Ca$_3$W$_2$N$_6$, film, in (101) orientation,, film thickness ~8 Å, plane indexed on the ordered lattice, P replacing the outermost N atoms
functional: optB88-vdW
calculated direct band gap: 0.771 eV

CsCaSbBr$_6$ in P312
functional: hybrid DFT (HSE06)
calculated direct band gap: 3.885 eV